Calculated properties

Compound	Symmetry	Theory	Mean Y-site bond distance (CN = 7) [Å]
YSeO3F	P21/m	hybrid DFT (HSE06)	2.294
monoclinic Y2O3	#12	DFT-PBEsol	2.356